In_5 cluster on the bare buckled-dimer Ge(100) surface in its p(2×2) cell, lowest form found, unreacted with the surface | r2SCAN+rVV10 (remark: this method missed its lab check; may include a change of the surface itself; the flat form isn't level) | energy to detach one atom as an isolated adatom 0.38 eV
6-atom Pt nanocluster on β-Si3N4(10-10) whose surface holds 4.5 NH2 and 4.5 NH per nm², lowest form found, unreacted with the surface | DFT (PBEsol) (remark: the same calculation in r2SCAN+rVV10 missed its lab check; an atom lies within the surface; may include a change of the surface itself; a lower flat form between the capping groups may have been missed; rests on an intact structure that is metastable against reacting with the surface; the flat form isn't level) | energy to detach one atom as an isolated adatom 1.91 eV